With r²SCAN+D3(BJ), we obtain for a sheet of MgTe in R-3m (4 layers) a cleavage energy of 0.22 J/m². Calculations on a sheet of Sb4S3Te3 in P2/m (3 layers) with rVV10 (remark: doubtful) yield a cleavage energy of 0.39 J/m².